First-principles data

| compound | case | method | remark | result |
|---|---|---|---|---|
| clean W(110) | reaction MoOCl4 → MoOCl3* + Cl* at a full inhibitor layer of butanethiol (bound by BuSH → C4H9S* + ½ H2; 6.1 per nm²), lateral cell area: 1.48 nm² | optB88-vdW//r²SCAN+rVV10 | not checked against measurements; the inhibitors move aside, over an unknown barrier; the top may be a constrained point on the way into the layer | ΔE‡ relative to the separated reactants 0.99 eV |
| clean TiN(100) | reaction Ru(tmm)(CO)3 → Ru(tmm)(CO)2* + CO* (Ru(tmm)(CO)3 = tricarbonyl(trimethylenemethane)ruthenium) at a full inhibitor layer of 1,3-dimethylimidazol-2-ylidene (bound by IMe → C5H7N2* + ½ H2; 3.4 per nm²), 1.78 nm² supercell, gas pressure 10 Pa | transition-state theory on rev-vdW-DF2//r²SCAN+rVV10 | not checked against measurements; a product has no bond to the surface, and might desorb; an unconfirmed saddle; its electronic state is in doubt; the product can fall back, so it assumes a further step that takes 1 s; with estimated vibrations | log10 of the net turnover frequency in s⁻¹ at 150 °C, neglecting competing reactions -13.8; log10 of the net turnover frequency in s⁻¹ at 250 °C, neglecting competing reactions -13.7; log10 of the net turnover frequency in s⁻¹ at 350 °C, neglecting competing reactions -13.7 |
| bare amorphous Al2O3 surface | reaction Ru(tmm)(CO)3 → Ru(tmm)(CO)2* + CO (Ru(tmm)(CO)3 = tricarbonyl(trimethylenemethane)ruthenium) at a full inhibitor layer of (dimethylamino)trimethylsilane (bound by SiMe3(NMe2) → SiC4H12N* + CH3*; 0.9 per nm²), 1.11 nm² supercell, gas pressure 10 Pa | transition-state theory on rev-vdW-DF2//r²SCAN+rVV10 | not checked against measurements; an unconfirmed saddle; one patch of a glass that a learned potential made; with estimated vibrations | Arrhenius activation energy Ea with the adsorbed state as initial state, T = 250 °C 1.60 eV; log10 of the first-order rate constant for reaction of the adsorbed species, in s⁻¹, at 250 °C -2.5; log10 of the reverse rate constant in s⁻¹ at 250 °C 11.1; base-10 logarithm of the reactive sticking coefficient, 250 °C -13.5 |
| β-Si3N4(0001) with 6.0 OH and 6.0 NH per nm², carrying the product of O-H* + Mo(NtBu)2(NMe2)2 → O-Mo(NtBu)2(NMe2)* + HNMe2 | reaction Mo(NtBu)2(NMe2)* + H2 → MoH(NtBu)2* + HNMe2, lateral cell area: 1.50 nm² | r²SCAN+rVV10 | not checked against measurements; the adsorbed and transition states count from slightly different forms of the surface; the precursor's own reaction is doubtful; the reference surface relaxed to a lower form; the slab has a lower form | Ea from the adsorbed state 1.41 eV |